crystal & case & functional & remark & core-level C 1s binding-energy shift (relative to C bonded to 3 H and N in gaseous Mo(NMe2)4) [eV] \\
\hline
dried amorphous SiO2, with strained, exposed Si and 1.4 free OH per nm² & C atom (in C2H6N; bonded to 3 H and N; one of 2 alike) of reacted Mo(NMe2)4 (split into C6H18MoN3 (on O) and C2H6N (on Si)), coverage 0.69 per nm² & PBEsol ΔSCF on r2SCAN+rVV10 geometries & not checked against measurements; one small patch, and a learned potential made the glass; the surface is metastable, as it has a lower form; other products may be lower & 0.39 \\